First-principles data

According to RPBE at r²SCAN's lattice, an O substitutional paired with an Al substitutional (O_C–Al_C) in diamond (carbon) (charge -1, Cs symmetry, atom: the defect's O, with 2 C and 1 Al as neighbours) has a largest wavenumber from the one-atom partial Hessian (rest of the lattice frozen) of 943 1/cm.

According to HSE06 at r²SCAN's lattice, an Al vacancy paired with a substitutional Si impurity at the Al site (V_Al–Si_Al) in α-alumina (charge +1, C3 symmetry, atom: the defect's Si, with 6 O as neighbours) (remark: the ground state's spin is unsure) has a largest wavenumber from the one-atom partial Hessian (rest of the lattice frozen) of 535 1/cm.

According to PBEsol at r²SCAN's lattice, interstitial F paired with a substitutional B impurity at the C site (F_i–B_C) in 4H-silicon carbide (4H polytype, charge +4, Cs symmetry, atom: the defect's B, with 3 C and 3 Si as neighbours) has an Einstein wavenumber ν̃_E in the stiffest direction with the remaining atoms held fixed (supercell of 96 sites, one k-point) of 572 1/cm.

At the r²SCAN level, Mo on In's site next to N on O's site in bixbyite In2O3 [Ia-3] (charge +1, C1 symmetry, atom: the defect's N, with 1 Mo, 3 In and 2 O as neighbours) shows a largest wavenumber from the one-atom partial Hessian (rest of the lattice frozen) of 809 1/cm, an Einstein wavenumber along the intermediate principal axis (all other atoms fixed) of 390 1/cm and a lowest principal Einstein frequency of the atom with the rest of the lattice held fixed of 353 1/cm.

At the r²SCAN level, a P vacancy paired with a substitutional Si impurity at the In site (V_P–Si_In) in cubic indium phosphide [F-43m, No. 216] (charge 0, Cs symmetry, atom: the defect's Si, with 3 P as neighbours) shows a largest wavenumber from the one-atom partial Hessian (rest of the lattice frozen) of 277 1/cm, an Einstein wavenumber along the intermediate principal axis (all other atoms fixed) of 270 1/cm and a lowest principal Einstein frequency of the atom with the rest of the lattice held fixed of 250 1/cm.

According to RPBE, a substitutional O impurity at the N site paired with N on the B site (O_N–N_B) in hexagonal boron nitride (at the measured lattice, charge 0, Cs symmetry, atom: the defect's O, with 2 B as neighbours) has a largest wavenumber from the one-atom partial Hessian (rest of the lattice frozen) of 907 1/cm.

At the r²SCAN level, a substitutional C impurity at the As site paired with As on the Ga site (C_As–As_Ga) in zinc blende gallium arsenide (charge 0, C3v symmetry, atom: the defect's C, with 1 As and 3 Ga as neighbours) shows a largest wavenumber from the one-atom partial Hessian (rest of the lattice frozen) of 509 1/cm, an Einstein wavenumber along the intermediate principal axis (all other atoms fixed) of 508 1/cm and a lowest principal Einstein frequency of the atom with the rest of the lattice held fixed of 427 1/cm.

At the r²SCAN level, a substitutional N impurity at the Se site (N_Se) in 2H-tungsten diselenide (2H polytype, at the measured lattice, charge -1, C3v symmetry, atom: the defect's N, with 3 W as neighbours) shows a largest wavenumber from the one-atom partial Hessian (rest of the lattice frozen) of 569 1/cm, an Einstein wavenumber along the intermediate principal axis (all other atoms fixed) of 565 1/cm and a lowest principal Einstein frequency of the atom with the rest of the lattice held fixed of 560 1/cm.